DFT results

| Formula | Symmetry | Case | Functional | Remark | Surface energy [J/m²] |
|---|---|---|---|---|---|
| NaTa3Ir3CuSnGeSb2 | R3m | (0001) surface | DFT-r2SCAN | - | 0.3 |
| hexagonal ZrO | P-62m | (11-20) surface | DFT-r2SCAN | - | 1.8 |
| Y2O2(CO3) | Cmcm | (110) surface | DFT-r2SCAN | - | 0.7 |
| LiGeNbO5 | P2_1/c | (001) surface | r2SCAN+rVV10 | - | 1.1 |
| CuPt3BS5 | P222_1 | (010) surface | DFT-r2SCAN | - | 0.7 |
| ZnSiAs2 | P-42c | (100) surface | r2SCAN+rVV10 | - | 1.1 |
| rubidium copper selenide (Rb3Cu5Se5) | C222_1 | (021) surface | r2SCAN+rVV10 | - | 0.3 |
| strontium iridium oxide (SrIr2O4) | Pnma | (100) surface | DFT-r2SCAN | - | 1.2 |
| Rb2CdGeTe4 | Fddd | (001) surface | r2SCAN+rVV10 | - | 0.2 |
| KBaBiUO7 | Imma | (103) surface | DFT-r2SCAN | may be polar | 0.9 |
| vanadium molybdenum nitride (V3MoN4) | P6_3/mmc | (10-12) surface | DFT-r2SCAN | - | 2.6 |
| SrMg2Pd2 | I4/mmm | (103) surface | DFT-r2SCAN | - | 0.9 |